First-principles data

Cd_{Cu} (site 1 of 2) in AgCu2O4 (P-1, no. 2) (25% Cd doping) was studied in DFT-PBEsol, where its density of states within about 0.4 eV of the Fermi level equals 0.397 states/eV per atom.

Within DFT-PBEsol, Ge6Hf4Ru7 (Im-3m, no. 229) is found to have a density of states within about 0.4 eV of the Fermi level of 0.560 states/eV per atom.

AsMnPt5 (P4/mmm, no. 123) was studied in DFT (LDA), where its density of states within about 0.4 eV of the Fermi level equals 0.491 states/eV per atom, its spin polarisation near the Fermi level equals 40.62 %, its largest spin moment on one atom equals 3.782 μB, its magnetocrystalline anisotropy (positive for an easy axis) equals -0.146 meV/atom, its magnetocrystalline anisotropy per volume (positive for an easy axis) equals -1.549 MJ/m³ and its orbital moment of the most magnetic element equals 0.043 μB.

Zn_{In} in ClHgIn (I4/mmm, no. 139) (sublattice concentration 1/10) was studied in r2SCAN+rVV10, where its density of states within about 0.4 eV of the Fermi level equals 0.109 states/eV per atom.

As3Bi6SbSe4 (P1, no. 1) was studied in DFT-PBEsol, where its density of states within about 0.4 eV of the Fermi level equals 0.322 states/eV per atom and its energy of mixing from Bi3Sb2Se2 and Bi3As2Se2 in the C2/m structure equals 4.035 meV/atom.

Within DFT-HSE06, neutral v_{Pd} in Cu9Pd2Pt (P4/mmm, no. 123) (48 atoms per supercell) is found to have a density of states within about 0.4 eV of the Fermi level of 0.243 states/eV per atom.

CdHf4Y4Zn7 (C2/m, no. 12) (distant pair) was studied in r2SCAN+SOC, where its density of states within about 0.4 eV of the Fermi level equals 0.630 states/eV per atom.

Within r2SCAN-L, Mo2NbPt8V (Fmmm, no. 69) is found to have a density of states within about 0.4 eV of the Fermi level of 0.661 states/eV per atom and an energy of mixing from NbMoPt4 and VMoPt4 in the Pmmm structure of -0.913 meV/atom.

InMgNi2 (P4/mmm, no. 123) was studied in optB88-vdW, where its density of states within about 0.4 eV of the Fermi level equals 0.541 states/eV per atom.

Within DFT-r2SCAN, Mo3Ta2 (R-3m, no. 166) is found to have a density of states within about 0.4 eV of the Fermi level of 0.474 states/eV per atom.

Pb_{In} (site 1 of 2) in In3Pd12Sn (P4/mmm, no. 123) (sublattice concentration 1/6) was studied in AM05, where its density of states within about 0.4 eV of the Fermi level equals 0.713 states/eV per atom.

Neutral v_{Zr} (site 4 of 4) in Hf2N7TiZr4 (Cm, no. 8) (42 atoms per supercell) was studied in vdW-DF-cx, where its density of states within about 0.4 eV of the Fermi level equals 0.314 states/eV per atom.

FeSiY (P4/nmm, no. 129) was studied in r2SCAN+rVV10, where its density of states within about 0.4 eV of the Fermi level equals 0.776 states/eV per atom.

In3BiTe4 (Pmmn) was studied in DFT-PBEsol, where its density of states within about 0.4 eV of the Fermi level equals 0.469 states/eV per atom.

In8N3As5 (I-4m2) was studied in r2SCAN+SOC, where its density of states within about 0.4 eV of the Fermi level equals 0.179 states/eV per atom.

Neutral v_{Fe} in FeGe3Mn5 (P63/mcm, no. 193) (36 atoms per supercell) was studied in DFT (LDA), where its density of states within about 0.4 eV of the Fermi level equals 0.805 states/eV per atom, its spin polarisation near the Fermi level equals -27.84 %, its net spin moment of the cell equals 65.3 μB and its largest spin moment on one atom equals 3.277 μB.

Within vdW-DF2, neutral Mg_{Ti} in MgO8Ti4 (I-4m2, no. 119) (26 atoms per supercell) is found to have a density of states within about 0.4 eV of the Fermi level of 0.300 states/eV per atom.

Within vdW-DF3-opt2, In_{Ga} (site 2 of 5) in Ba2CuGa7 (Cmm2, no. 35) (sublattice concentration 1/21) (remark: doubtful) is found to have a density of states within about 0.4 eV of the Fermi level of 0.360 states/eV per atom.

Within r2SCAN+SOC, Rh_{Ge} in Ge2Hf3 (P4/mbm, no. 127) (sublattice concentration 1/12) is found to have a density of states within about 0.4 eV of the Fermi level of 0.645 states/eV per atom.

Within DFT-r2SCAN, Co_{Mn} (site 1 of 2) in CrMn4Se8 (R-3m, no. 166) (sublattice concentration 1/8) is found to have a density of states within about 0.4 eV of the Fermi level of 0.377 states/eV per atom, a spin polarisation near the Fermi level of 36.61 %, a net spin moment of the cell of 32.26 μB and a largest spin moment on one atom of 4.333 μB.

rhombohedral Sb was studied in r2SCAN+SOC (remark: doubtful: the k-mesh, or the interpolation on it, may be too coarse), where its density of states within about 0.4 eV of the Fermi level equals 0.127 states/eV per atom.

C2HfN2Ti3 (C2/m, no. 12) was studied in SOGGA, where its density of states within about 0.4 eV of the Fermi level equals 0.335 states/eV per atom.

Within DFT-r2SCAN, neutral v_{Ni} (site 5 of 5) in Ni5Pd2Pt (Pmm2, no. 25) (32 atoms per supercell) (remark: doubtful: the cells may be in different spin or electronic states, so their differences needn't come from the stated change) is found to have a density of states within about 0.4 eV of the Fermi level of 1.050 states/eV per atom, a spin polarisation near the Fermi level of -69.18 % and a net spin moment of the cell of 20.24 μB.

Zn_{Au} in AuIr2Sc4 (R-3m, no. 166) (sublattice concentration 1/4) was studied in DFT-PBEsol, where its density of states within about 0.4 eV of the Fermi level equals 0.615 states/eV per atom.

Within DFT-r2SCAN, Cr4AuGeC2 (P-6m2) (remark: doubtful: a missing or small moment may come from starting with too little spin, or none) is found to have a density of states within about 0.4 eV of the Fermi level of 0.934 states/eV per atom.

Within SCAN+rVV10, CaGe3Zn4 (P4/mmm, no. 123) is found to have a density of states within about 0.4 eV of the Fermi level of 0.192 states/eV per atom.

A neutral Ti vacancy (next to 6 C) in TiMoCN (P-3m1) (32-atom cell) was studied in DFT-PBEsol, where its density of states within about 0.4 eV of the Fermi level equals 0.349 states/eV per atom.

Neutral O_{i} in La3Ru2Zn9 (C2/m, no. 12) (28 atoms per supercell) was studied in DFT-r2SCAN, where its density of states within about 0.4 eV of the Fermi level equals 0.541 states/eV per atom.

Neutral v_{Ca} (7-fold site) in Al4Ca5 (C2/m, no. 12) (36 atoms per supercell) was studied in DFT-PBEsol, where its density of states within about 0.4 eV of the Fermi level equals 0.778 states/eV per atom.

Within DFT-r2SCAN, neutral v_{Cu} (11-fold site) in AgCu5P (P4/mmm, no. 123) (28 atoms per supercell) is found to have a density of states within about 0.4 eV of the Fermi level of 0.329 states/eV per atom.

Within DFT-r2SCAN, CuCoSi (P-62m) is found to have a density of states within about 0.4 eV of the Fermi level of 0.370 states/eV per atom.

Within DFT-PBEsol, Ga_{Cu} in Cu3Sn (P63/mmc, no. 194) (sublattice concentration 1/18) is found to have a density of states within about 0.4 eV of the Fermi level of 0.247 states/eV per atom.